formula & space group & system & theory & remark & result \\
\hline
BeMgO2 & Pna2_1 & O-site N, Wyckoff site 4a, (x, y, z) = (0.11, 0.15, 0.43), atomic chemical potentials minimizing the defect formation energy & r2SCAN with HSE06 band edges & - & formation energy with Fermi level at valence band top (charge +2) -0.16 eV \\
bixbyite Sc2O3 & - & Mo interstitial, in the growth limit that most favours this defect & r2SCAN with HSE06 band edges & further charges may be stable & formation energy with Fermi level at valence band top (charge +2) -1.91 eV; formation energy with Fermi level at valence band top (charge +1) 0.99 eV \\
rhombohedral AgBiSe2 & R-3m & interstitial Bi, in the growth that favours it most & r2SCAN with HSE06 band edges & further charges may be stable & formation energy with Fermi level at valence band top (charge +3) 0.43 eV; formation energy with Fermi level at valence band top (charge +2) 1.14 eV; formation energy with Fermi level at valence band top (charge +1) 1.86 eV; formation energy with Fermi level at valence band top (charge 0) 2.59 eV \\
BaAlBO3F2 & P-62c & Ba-site La, in the growth limit that most favours this defect & r2SCAN with HSE06 band edges & further charges may be stable & formation energy with Fermi level at valence band top (charge +1) -3.99 eV; formation energy with Fermi level at valence band top (charge 0) 3.20 eV; formation energy with Fermi level at valence band top (charge -1) 10.27 eV; formation energy with Fermi level at valence band top (charge -2) 18.15 eV; formation energy with Fermi level at valence band top (charge -3) 25.95 eV \\
ScVO8Se2 & P2_1/c & vanadium-site Si, in the growth limit that most favours this defect & r2SCAN with HSE06 band edges & - & formation energy with Fermi level at valence band top (charge 0) 3.05 eV; formation energy with Fermi level at valence band top (charge -1) 4.99 eV \\
GeSi2O6 & C2/c & Ge-site Sb, in the growth limit that most favours this defect & r2SCAN with HSE06 band edges & - & formation energy with Fermi level at valence band top (charge +1) -1.46 eV; formation energy with Fermi level at valence band top (charge 0) 1.97 eV; formation energy with Fermi level at valence band top (charge -1) 6.12 eV \\
InAl7N8 & Cm & Al on In's site, in equilibrium with the phases into which the crystal would decompose & r2SCAN with HSE06 band edges & Its formation energy is below zero at every Fermi level, so either the crystal takes up this defect in bulk, or a competing phase that would limit it isn't listed & formation energy with Fermi level at valence band top (charge 0) -0.76 eV \\
alumotantite (TaAlO4) & - & Ta-on-Al antisite defect, in the growth limit that most favours this defect & r2SCAN with HSE06 band edges & further charges may be stable & formation energy with Fermi level at valence band top (charge 0) 1.43 eV \\
PbBaF6 & R-3 & Pb-site Al, in the growth limit that most favours this defect & r2SCAN with HSE06 band edges & further charges may be stable & formation energy with Fermi level at valence band top (charge 0) 0.91 eV \\
CaSn2F6 & P-1 & interstitial F, in the growth that favours it most & r2SCAN+rVV10 with HSE06 band edges & - & formation energy with Fermi level at valence band top (charge +1) -1.07 eV \\
ilmenite-type SnTiO3 & R-3 & Ti-site Al, in the growth limit that most favours this defect & r2SCAN+rVV10 with HSE06 band edges & - & formation energy with Fermi level at valence band top (charge 0) 1.11 eV; formation energy with Fermi level at valence band top (charge -1) 1.13 eV \\
CaGe2O5 & P-1 & interstitial Ge, in the growth that favours it most & r2SCAN with HSE06 band edges & further charges may be stable & formation energy with Fermi level at valence band top (charge +2) -1.36 eV \\
MgSeO4 & Pnma & Mg-site Cu, assuming phase equilibrium with the bulk decomposition products & r2SCAN with HSE06 band edges & further charges may be stable & formation energy with Fermi level at valence band top (charge +1) -0.99 eV; formation energy with Fermi level at valence band top (charge 0) 0.24 eV \\
B3 ZnO & - & Zn-site In, in the growth limit that most favours this defect & r2SCAN with HSE06 band edges & further charges may be stable & formation energy with Fermi level at valence band top (charge 0) 0.51 eV \\
Sc4Ba3O9 & R-3m & Ba-on-Sc antisite defect, Wyckoff position 6c at (0, 0, 0.16), growth conditions giving the defect its lowest formation energy & r2SCAN with HSE06 band edges & further charges may be stable & formation energy with Fermi level at valence band top (charge 0) 2.70 eV; formation energy with Fermi level at valence band top (charge -1) 4.03 eV \\
MoTeO6 & R-3 & Mo-on-Te antisite defect, assuming phase equilibrium with the bulk decomposition products & r2SCAN with HSE06 band edges & - & formation energy with Fermi level at valence band top (charge 0) -0.08 eV \\